compound, symmetry, method, result
TbOsB2, Pnma, r2SCAN meta-GGA, mean atoms-in-molecules (AIM) charge on Tb 1.56 e; mean atoms-in-molecules (AIM) charge on Os -0.51 e; mean atoms-in-molecules (AIM) charge on B -0.52 e
Dy₃CuSnSe₇, "P6₃, #173", r2SCAN meta-GGA, hole eff. mass (ab plane) 0.74 mₑ; hole effective mass along [001] 2.8 mₑ
CsH₅I₂O₆F₄, "P2₁/c, #14", r2SCAN meta-GGA, O 2p orbital occupancy per atom 4.9; VBM-referenced center of mass of the occupied O 2p partial DOS -2.67 eV; F 2p orbital occupancy per atom 5.6; VBM-referenced center of mass of the occupied F 2p partial DOS -3.02 eV
Y₂SiI₂, "P3̄m1, #164", HSE06 hybrid DFT, calculated direct gap Eg^dir 0.88 eV; calculated band gap including spin-orbit coupling 0.33 eV; calculated minimum direct band gap with spin-orbit coupling 0.88 eV
ε-Fe2N, P-31m, r2SCAN meta-GGA, 400–700 nm absorption cross section per volume of a sphere in water in the small-particle limit 16 μm²/μm³; 700–1350 nm absorption cross section per volume of a sphere in water in the small-particle limit 5.4 μm²/μm³
Y₂Ga₃Al, "Cm, #8", r2SCAN meta-GGA, C11 162 GPa; C12 50.2 GPa; C13 21.6 GPa; C22 162 GPa; C23 57.4 GPa; C33 153 GPa
Hf2Se3, Cc, r2SCAN meta-GGA, ΔEf -1.45 eV/atom
LaScAs₂, "R3̄m, #166", r2SCAN meta-GGA, absorptive part of the interband relative permittivity at 3 eV 11; absorptive part of the interband relative permittivity at 5 eV 8.6